compound	symmetry	theory	formation energy [eV/atom]
Y2Si3N6	C2/m	r2SCAN	-1.2